First-principles data

When ordered In0.5Ga0.5N (space group P3m1) (at a pressure of 1.5 GPa) is calculated with GGA-PBEsol (remark: without LO-TO splitting), the maximum zone-center phonon frequency (no LO-TO splitting) is 654 cm⁻¹.